DFT results

formula & space group & system & method & lowest optical phonon at the zone centre (negative if imaginary) [cm⁻¹] \\
\hline
CoCu2 & Fm-3m & - & DFT-PBEsol & 176.8 \\
Co2CuAl2 & R3m & - & EAM (force field) & 73.32 \\
rutile SnO2 & - & (110)-plane biaxial strain: +0.75% & DFT-PBEsol & 112.2 \\
ZnPb3O4 & I4mm & - & optB88-vdW & 67.35 \\
L10 TiGa & P4/mmm & - & DFT-PBE & 190.9 \\
low quartz (SiO2) & - & (0001)-plane biaxial strain: +2% & PET-OMAD-S (machine-learned potential) & 112.2 \\
NbScB4 & Pmmm, No. 47 & - & MACE-MPA-0 (machine-learned potential) & 207.8 \\
Au3Fe2 & I4/mmm, No. 139 & - & EAM (force field) & 60.66 \\
Sc3Ta2N3O4 & I-4m2 & - & MACE-MPA-0 (machine-learned potential) & -242.0 \\
Nb3WPt4Si4 & Pm & - & MACE-MPA-0 (machine-learned potential) & 70.10 \\
Hg2SeTe & P-4m2 & +5.4% shear strain between [110] and [001] & DFT-PBE & 16.34 \\
ReSSe & R3m, No. 160 & - & PBE+D3(BJ) & 159.3 \\